Computed values

According to r²SCAN, Ga9Ru5Y2 (No. 139) has a reflectivity (450 nm) of 45 %, a reflectivity (550 nm) of 50 %, a reflectivity (633 nm) of 51 % and a reflectivity (650 nm) of 52 %. At the r²SCAN level, Ca2RuO4 (dicalcium ruthenate) (No. 139) shows a reflectivity (450 nm) of 20 %, a reflectivity (550 nm) of 18 %, a reflectivity (633 nm) of 12 % and a reflectivity (650 nm) of 12 %. At the r²SCAN level, FeNi3Zr2 (No. 166) shows a reflectivity (450 nm) of 57 %, a reflectivity (550 nm) of 59 %, a reflectivity (633 nm) of 60 % and a reflectivity (650 nm) of 60 %. According to r²SCAN, Ge4Rh6Zr (No. 187) has a reflectivity (450 nm) of 49 %, a reflectivity (550 nm) of 53 %, a reflectivity (633 nm) of 53 % and a reflectivity (650 nm) of 53 %. At the r²SCAN level, Mg2P2Pd3 (No. 12) shows a reflectivity (450 nm) of 40 %, a reflectivity (550 nm) of 47 %, a reflectivity (633 nm) of 48 % and a reflectivity (650 nm) of 49 %. According to r²SCAN+rVV10, Sn7Te10 (No. 166) has a reflectivity (450 nm) of 52 %, a reflectivity (550 nm) of 47 %, a reflectivity (633 nm) of 44 % and a reflectivity (650 nm) of 45 %. At the r²SCAN level, B4Mo2NbTa (No. 38) shows a reflectivity (450 nm) of 47 %, a reflectivity (550 nm) of 51 %, a reflectivity (633 nm) of 54 % and a reflectivity (650 nm) of 55 %. According to r²SCAN, B4In2Ir5 (No. 8) has a reflectivity (450 nm) of 46 %, a reflectivity (550 nm) of 47 %, a reflectivity (633 nm) of 46 % and a reflectivity (650 nm) of 47 %. According to r²SCAN, Ni3Sn2Y (No. 189) has a reflectivity (450 nm) of 42 %, a reflectivity (550 nm) of 46 %, a reflectivity (633 nm) of 51 % and a reflectivity (650 nm) of 51 %. At the r²SCAN level, Sr2Pd3CuAl4 (P-4m2) shows a reflectivity (450 nm) of 65 %, a reflectivity (550 nm) of 75 %, a reflectivity (633 nm) of 71 % and a reflectivity (650 nm) of 71 %. At the r²SCAN level, Zr3RhPt2In2Al (Amm2) shows a reflectivity (450 nm) of 49 %, a reflectivity (550 nm) of 54 %, a reflectivity (633 nm) of 53 % and a reflectivity (650 nm) of 53 %. According to r²SCAN, In3Pt2TiY2 (No. 38) has a reflectivity (450 nm) of 57 %, a reflectivity (550 nm) of 62 %, a reflectivity (633 nm) of 61 % and a reflectivity (650 nm) of 61 %. According to r²SCAN, Nb4AlGeC2 (P-6m2) has a reflectivity (450 nm) of 49 %, a reflectivity (550 nm) of 44 %, a reflectivity (633 nm) of 50 % and a reflectivity (650 nm) of 51 %. At the r²SCAN level, HfScZn2 (No. 123) shows a reflectivity (450 nm) of 50 %, a reflectivity (550 nm) of 53 %, a reflectivity (633 nm) of 52 % and a reflectivity (650 nm) of 52 %. According to r²SCAN+rVV10, Bi2InZr2 (No. 127) has a reflectivity (450 nm) of 51 %, a reflectivity (550 nm) of 48 %, a reflectivity (633 nm) of 53 % and a reflectivity (650 nm) of 53 %. According to r²SCAN, InLa2Si2 (No. 127) has a reflectivity (450 nm) of 48 %, a reflectivity (550 nm) of 56 %, a reflectivity (633 nm) of 55 % and a reflectivity (650 nm) of 54 %.